PBEsol predicts that LiIn3As2Te2 in P-4m2 has a mean electron effective mass of 0.05 electron masses.
r2SCAN predicts that CuAuIn4 in P4/mmm has a resistivity times mean free path, ρλ (along c) of 11.28 10⁻¹⁶ Ω m².
PBEsol+SOC predicts that KHSe in R3m has a calculated band gap of 2.46 eV.
HSE06 gives Ba2Ag2SeTeH2 in P4mm (at the lattice parameters of Ba2Ag2SeTeF2) a calculated band gap of 2.26 eV.
PBEsol predicts that Hg3Se2Te in P3m1 has a lowest optical phonon at the zone centre (negative if imaginary) of 19.51 cm⁻¹.
WC gives K4H3F in I4/mmm a volume of 20.7 Å³ per atom.
PBEsol+SOC predicts that Co3Al2Ge in Cmmm has a density of states within about 0.2 eV of the Fermi level of 0.456 states/eV per atom, a largest spin moment on one atom of 0.485 μB and a largest orbital moment on one atom, in size of 0.018 μB.
LDA gives KInS in P21/m (remark: doubtful: it relaxed to a cell whose proportions differ from the given one's by over 8%) a shear modulus (Hill average) of 15.31 GPa, a Young's modulus (Hill average) of 37.55 GPa, a Poisson's ratio (Hill average) of 0.227, a longitudinal speed of sound in a polycrystal of 3.367 km/s and a transverse speed of sound in a polycrystal of 2.002 km/s.